Computed values

1. YCl<sub>2</sub>(H<sub>2</sub>O)<sub>6</sub>⁺ (aq), snub disphenoid, spin singlet: ωB97M-V/SMD//B3LYP-D4 with no outer waters lowest Wiberg index of any yttrium–chlorine bond 0.58, highest yttrium–chlorine Wiberg bond order 0.59, smallest WBI between Y and a coordinated water molecule 0.29, highest Wiberg bond index (WBI) between Y and a coordinated water molecule 0.32